Computed values

hydroxylated α-quartz SiO2(0001) (9.7 geminal silanols/nm²), etch step (*O)2SiF2 + PF5(g) → (*O)SiF3 + *OPF4 (PF5 breaking the Si-O back bond), 1.44 nm² cell | r²SCAN+rVV10 | energy of the highest occupied state of the initial slab, referenced to vacuum -8.17 eV | vacuum-referenced lowest unoccupied eigenvalue of the slab prior to the step -1.95 eV | Δμ_⊥ per cell (initial surface → TS, outward positive) -0.04 e Å
Si(100)-p(2×2) (clean, buckled dimers), N atom (bonded to 2 C and Si, and to Si of the surface) of intact adsorbed SiMe3(NMe2), coverage 0.85 per nm² | r²SCAN ΔSCF on r²SCAN+rVV10 geometries (remark: its lab check passed, but had no case like this) | N 1s XPS peak position on a binding-energy scale zeroed at the adsorbate-free surface's vacuum level and calibrated with one measured line 405.44 eV
germanium, B–vacancy pair, at the measured lattice, charge 0, spin 1/2, about Cs symmetry, nucleus: Ge with 4 Ge at 2.45 to 2.48 Å, 5.95 Å from the atom with the most spin, mean of 2 alike | DD-PBE0 on HSE06 geometries (remark: sensitive to the k-mesh; rough, as it's sensitive to the k-mesh; the isotropic part lacks core polarization) | ⁷³Ge Fermi contact hyperfine interaction -17.2 MHz | uniaxial part (A∥ − A_iso)/2 of the Ge-73 hyperfine tensor -1.21 MHz
InGaZnO4 (amorphous, low density, 5.53 g/cm³), Zn atom (neighbours O at 1.90 and 1.96 Å; H at 1.55 Å; nearest metal Zn at 2.98 Å; 1.55 Å from the defect) at an O vacancy holding two H (charge 0; as two H on metals; the missing O was bonded to 3 In and 1 Ga; nearest metals Ga at 1.9 Å, In at 2.3 Å, In at 2.4 Å, In at 2.8 Å and In at 3.6 Å) | r2SCAN meta-GGA (remark: such values missed their lab check; a learned potential made the glass; includes a lasting rearrangement of the glass) | C_Q(⁶⁷Zn) 46.4 MHz | η (EFG) 0.76